{"formula": "Cd₂HgS₂Te", "sg": "Imm2", "xc": "r2SCAN meta-GGA", "calculated smallest direct gap [eV]": 0.462}
{"formula": "Cs3Rb2CuBiSb", "sg": "R3m", "xc": "BLYP", "me* [m_e]": 0.14}
{"formula": "WTiSi₃C₅", "sg": "P3m1", "case": "nitrogen incorporated on the carbon sublattice (N(C)) (next to 1 Si and 3 Ti), 1 out of 20", "xc": "optB86b-vdW", "remark": "doubtful: it includes the strain energy of another functional's geometry", "substitution energy [eV]": -2.79}
{"formula": "Y₄CoGa₃", "sg": "Pmm2", "case": "neutral missing gallium atom (v(Ga)) (site 1 of 3), supercell of 32 atoms", "xc": "r²SCAN+rVV10", "D(E) averaged from about 0.4 eV below to about 0.4 eV above EF [states/eV per atom]": 0.856}